Computed values

PBEsol (partly with r²SCAN force constants) + T-matrix predicts that an O-on-C substitution in zincblende SiC (net charge: +1, unpaired electrons: 1) (remark: not checked against measurements; the defect's scattering is probably a little low; a charged defect's resonance can depend on the cell's size; leaves out scattering by the defect's spin or reorientation) has a lowest frequency of resonant phonon scattering, identified from phase shifts, sharp or broad of 5.6 THz. r²SCAN + T-matrix predicts that oxygen vacancies in monoclinic HfO2 (+2 charged defect on a 4-coordinated O site) (remark: not checked against measurements; the defect's scattering is probably a little low; a charged defect's resonance can depend on the cell's size; the host's anharmonic force constants fit less well than usual; a lower structure may have been missed; this charge state may not be the stable one) has a lowest frequency of resonant phonon scattering, identified from phase shifts, sharp or broad of 5.3 THz. PBEsol (partly with r²SCAN force constants) + T-matrix predicts that a substitutional Se impurity in diamond cubic Si (charge-neutral) (remark: not checked against measurements; rough, as its electronic state depends on the k-points; the force constants are rough; sensitive to a small gap between the defect's levels) has a lowest frequency of resonant phonon scattering, identified from phase shifts, sharp or broad of 2.7 THz. PBEsol (partly with r²SCAN force constants) + T-matrix gives C on Al's site in wurtzite AlN in P63mc (neutral, 1 unpaired electron, C relaxed off the site) (remark: not checked against measurements; leaves out scattering by the defect's spin or reorientation) a lowest frequency of resonant phonon scattering, identified from phase shifts, sharp or broad of 6.2 THz. r²SCAN + T-matrix gives a N-on-O substitution in monoclinic Ga2O3 (-1 charged defect at the triply coordinated O position with two Ga neighbors on tetrahedral sites) (remark: not checked against measurements; the defect's scattering is probably a little low; a charged defect's resonance can depend on the cell's size) a lowest frequency of resonant phonon scattering, identified from phase shifts, sharp or broad of 5.4 THz. HSE06 (partly with r²SCAN force constants) + T-matrix predicts that a Na-on-B substitution in c-BN (defect charge of -2) (remark: not checked against measurements; the defect's scattering is probably a little low; a charged defect's resonance can depend on the cell's size) has a lowest frequency of resonant phonon scattering, identified from phase shifts, sharp or broad of 7.8 THz. r²SCAN + T-matrix gives an Ag-on-Al substitution in corundum (Al2O3) (charge state -2, Ag relaxed off-center) (remark: not checked against measurements; the defect's scattering is probably a little low; a charged defect's resonance can depend on the cell's size) a lowest frequency of resonant phonon scattering, identified from phase shifts, sharp or broad of 2.7 THz. HSE06 (partly with r²SCAN force constants) + T-matrix gives a P-on-O substitution in bixbyite In2O3 in No. 206 (charge state +1, P relaxed off-center) (remark: not checked against measurements; the defect's scattering is probably a little low; a charged defect's resonance can depend on the cell's size) a lowest frequency of resonant phonon scattering, identified from phase shifts, sharp or broad of 4.0 THz. PBEsol (partly with r²SCAN force constants) + T-matrix predicts that a Hf-on-Sn substitution in rutile SnO2 (charge-neutral) (remark: not checked against measurements) has a lowest frequency of resonant phonon scattering, identified from phase shifts, sharp or broad of 2.3 THz. PBEsol (partly with r²SCAN force constants) + T-matrix gives Al at an interstitial site in cubic GaAs (defect charge of +1) (remark: not checked against measurements; the defect's scattering is probably a little low; a charged defect's resonance can depend on the cell's size) a lowest frequency of resonant phonon scattering, identified from phase shifts, sharp or broad of 3.6 THz. PBEsol (partly with r²SCAN force constants) + T-matrix gives Ru on Ge's site in diamond-cubic Ge in Fd-3m (neutral) (remark: not checked against measurements; from a small supercell, whose images affect the defect strongly; the host's gap nearly or wholly closes in this functional; sensitive to a small gap between the defect's levels) a lowest frequency of resonant phonon scattering, identified from phase shifts, sharp or broad of 2.0 THz. HSE06 (partly with r²SCAN force constants) + T-matrix predicts that a Fe-on-Ge substitution in zincblende Ge0.5Si0.5 (ordered structure, charge state -1, 1 unpaired electron) (remark: not checked against measurements; leaves out scattering by the defect's spin or reorientation; rough, as its electronic state depends on the k-points; the real, disordered material conducts heat much less well) has a lowest frequency of resonant phonon scattering, identified from phase shifts, sharp or broad of 1.4 THz.